First-principles data

According to r2SCAN, a neutral S vacancy (next to 3 In) in a sheet of InGaS2 (36-atom cell) (remark: doubtful) has a CBM depth below vacuum of 4.59 eV.
At the vdW-DF2 level, a (001)-oriented pseudobrookite MgTi₂O₅ surface (10.1 Å thick) (remark: doubtful: it includes the strain energy of another functional's geometry) shows a surface energy of 1.17 J m⁻².
At the r2SCAN level, ScTaO4 in C2/m shows a ρ of 5.829 g/cm3, an average nearest-neighbor distance ⟨dNN⟩ of 1.939 Å, an a of 12.92 Å, a cell parameter along the b axis of 3.908 Å, a lattice parameter c of 6.848 Å and an interaxial angle β in the conventional cell of 107.2 deg.
At the PBEsol level, HfMoN₂ in P6̄m2, #187 shows an atomic volume of 10.7 A^3/atom.
At the r2SCAN level, C substituting for H in fluorite-type NbH2 in Fm-3m (1 in 16) shows an energy of substitution of 1.68 eV.
At the LDA level, a sheet of CuGaBr4 in P2/m (3 layers) shows a theoretical smallest direct gap of 0.299 eV.
According to LDA, a (001)-oriented Ti₂WGe₆ surface in C222, #21 (20.1 Å thick) has an electronic density of states near the Fermi level (within about 0.2 eV) of 0.529 states/eV per atom.
At the PBE level, the (100) surface of NaMnP in P4/nmm (3.8 Å film) shows an electronic density of states near the Fermi level (within about 0.2 eV) of 0.679 states/eV per atom, a spin polarization near the Fermi level of -61.43 % and a maximum atom-resolved spin moment of 2.689 μB.